Calculations on orthorhombic ZnSiAs$_{2}$ (space group Pna2$_{1}$) with r²SCAN+D3(BJ) yield a mean electronic relative permittivity of 10.66 and a long-wavelength refractive index (mean over directions) of 3.265. Experimentally, ZnSiAs2 (I-42d) has an electronic permittivity of 10.475 (along c). Experimentally, ZnSiAs2 (chalcopyrite, I-42d) has a refractive index of 3.19 (at 10600 nm).
With PBEsol, we obtain for AlB2N2P (space group I-4m2) (remark: doubtful) a mean electronic relative permittivity of 7.411 and a long-wavelength refractive index (mean over directions) of 2.722.